First-principles data

Task: estimate the DFT (r2SCAN) result for orthorhombic ZrVO7P (space group Pca21, #29).
Answer: volume 16.4 Å³ per atom

Q: What does DFT (r2SCAN) give for monoclinic BeCaB2O5 (space group P21/c, #14)?
A: The formation energy is -2.95 eV per atom.

Q: What does DFT (r2SCAN) give for tetragonal Al2HfMg (space group P4/mmm, #123)?
A: The volume is 17.9 Å³ per atom.

Q: What does hybrid DFT (HSE06) give for trigonal Ba2NF (space group P-3m1, #164)?
A: The calculated band gap is 2.48 eV.

Task: estimate the r2SCAN+rVV10 result for BaNb2WSe6 (space group R32).
Answer: net magnetic moment 0.00 μB per atom

Q: What does DFT (r2SCAN) give for Mg2In (space group I41/amd)?
A: The share of sunlight that a flat surface absorbs is 16 %, the plasmonic quality −ε1/ε2 at 300 nm is 3.99, the reflectance at 300 nm is 86 % and the transmittance of daylight through a film 10 nm thick is 16 %.

In experiments on Al (cubic, Fm-3m), the density is 2.7 g/cm³ (293 K). In experiments on Al (fcc, Fm-3m), the cohesive energy is 3.39 eV per atom.
Q: What does DFT (r2SCAN) give for cubic Al (aluminum) (space group Im-3m, #229)?
A: The density is 2.76 g/cm³, the energy above competing phases is 114 meV/atom, the cohesive energy is 3.48 eV/atom and the states at Fermi level is 0.39 per eV per atom.

Measurements on AlPt (P213) find a density of 12.8 g/cm³ (X-ray).
Task: estimate the DFT (r2SCAN) result for B2 AlPt (space group Pm-3m, #221).
Answer: density 12.79 g/cm³, cohesive energy 5.62 eV/atom and states at Fermi level 0.313 per eV per atom

Q: What does DFT (r2SCAN) give for tetragonal LiAlF4 (lithium tetrafluoroaluminate) (space group P4/mmm, #123)?
A: The density is 2.00 g/cm³, the energy above competing phases is 175 meV/atom and the cohesive energy is 4.92 eV/atom.

Q: What does DFT (r2SCAN) give for hexagonal In9HgNi2 (space group P6/mmm, #191)?
A: The density is 8.02 g/cm³, the cohesive energy is 2.71 eV/atom and the states at Fermi level is 0.23 per eV per atom.

Task: estimate the r2SCAN, of the electrons alone, at long wavelengths result for Sb3O3(BO3) (space group P63/m).
Answer: refractive index 1.775 and birefringence 0.225

Q: What does DFT (r2SCAN) give for cubic AlIr2Sc (space group Fm-3m, #225)?
A: The resistivity at 300 K is 8.4 μΩ cm.